formula  space group  system  theory  maximum host-atom displacement Δr_max [Å]
NaAg₂Br₂I  P3m1  neutral native silver interstitial (Agᵢ), supercell of 24 atoms  DFT-PBEsol  2.446
ordered KTa₀.₅Nb₀.₅O₃  P4mm  neutral oxygen vacancy (V_O) (next to 1 Nb), supercell of 30 atoms  DFT-PBE  0.229
SnF₂  P2₁2₁2₁  neutral copper interstitial defect (Cuᵢ), supercell of 24 atoms  DFT (LDA)  2.267
A15 Nb₃Pb  -  neutral hydrogen interstitial defect (Hᵢ), supercell of 32 atoms  DFT-PBE  0.112
trigonal Se  P3221  neutral Li interstitial, 27-atom cell  DFT-PBEsol  0.262
Al₂Cu  P3̄m1  neutral native copper interstitial (Cuᵢ), supercell of 27 atoms  DFT-PBE  0.308
Al2PAs  R3m  neutral As interstitial, 28-atom cell  DFT-PBEsol  1.079
wurtzite ZnS  P6₃mc  neutral fluorine interstitial defect (Fᵢ), supercell of 36 atoms  DFT-PBE  0.200
PtPd3Ge4  Pm  neutral H interstitial, 32-atom cell  DFT-PBE  0.184
ordered Zr₀.₅Ti₀.₅Si₂  F222  neutral carbon interstitial defect (Cᵢ), supercell of 36 atoms  DFT-PBE  0.285
Zr₂CS MAX phase  -  neutral hydrogen interstitial defect (Hᵢ), supercell of 32 atoms  DFT-PBEsol  0.180
ordered W₀.₅Mo₀.₅S₂  P6̄m2  neutral native tungsten interstitial (Wᵢ), supercell of 24 atoms  PBE+D3(BJ)  3.016
ordered Si₀.₅Ge₀.₅  P1  neutral native germanium interstitial (Geᵢ), supercell of 48 atoms  DFT-r2SCAN  0.171
ordered Ga₀.₅Al₀.₅P₀.₆₂₅As₀.₃₇₅  Cm  neutral hydrogen interstitial defect (Hᵢ), supercell of 32 atoms  DFT-r2SCAN  0.391
rutile GeO2  P42/mnm  neutral F interstitial, 24-atom cell  DFT-PBE  0.774
Ba₂SbVO₆  P4/mmm  neutral copper interstitial defect (Cuᵢ), supercell of 30 atoms  DFT-PBE  0.485
dhcp Al  -  neutral nitrogen interstitial defect (Nᵢ), supercell of 48 atoms  DFT-r2SCAN  0.142
Ti6CN5  Cmmm  neutral B interstitial, 24-atom cell  DFT-PBE  0.330
α-Nb₂C  Pnma  neutral native niobium interstitial (Nbᵢ), supercell of 24 atoms  DFT-PBEsol  2.468
BaTiO₃  Pm  neutral native barium interstitial (Baᵢ), supercell of 30 atoms  DFT-PBE  1.224
YNbSi₄  Amm2  neutral carbon interstitial defect (Cᵢ), supercell of 30 atoms  DFT-PBEsol  0.233
LiSi₂N₃  Cmc2₁  neutral hydrogen interstitial defect (Hᵢ), supercell of 36 atoms  DFT-r2SCAN  0.513
SnSSe  P3̄m1  neutral native tin interstitial (Snᵢ), supercell of 24 atoms  PBE+D3(BJ)  0.274
Pb2SSe  R-3m  neutral Li interstitial, 28-atom cell  DFT-PBEsol  0.286